At the HSE12s level, a film, in (110) orientation, of BiGdPd (≈12-Å-thick layer) shows a net magnetization of 2.35 μ_B/atom.
According to r²SCAN+D3(BJ), Pt2In3 (P-3m1) has an electronic DOS in a window of about ±0.4 eV centered on the Fermi energy of 0.231 states/eV per atom.
At the DFT-r2SCAN level, Mg at the Ag position (MgAg) in AgCu₈ (I4/mmm) (1/5 substitution) shows an electronic DOS in a window of about ±0.4 eV centered on the Fermi energy of 0.280 states/eV per atom.
At the rev-vdW-DF2 level, Zn substituting for Ni in BaNi2Al9 (P6/mmm) (1 in 4) shows an electronic DOS in a window of about ±0.4 eV centered on the Fermi energy of 0.412 states/eV per atom.
According to DFT-r2SCAN, LiMgPdSn (F-43m) has an electronic DOS in a window of about ±0.4 eV centered on the Fermi energy of 0.257 states/eV per atom.
According to AM05, a neutral vacancy on the Cu sublattice (VCu) in Cu₃Pt₅ (R-3m) (Cu-rich environment, 32 atoms per supercell) (remark: doubtful: it includes the strain energy of another functional's geometry) has a formation energy E_f of 1.49 eV.
According to SevenNet-l3i5 (machine-learned potential), the (010) Cu₂S₃Sn surface (Imm2) (5.7 Å thick) has a surface energy σ of 0.22 J/m².
At the HSE06+D3(BJ) level, 1T-S₂Ta (P-3m1) shows an electronic DOS in a window of about ±0.4 eV centered on the Fermi energy of 0.349 states/eV per atom.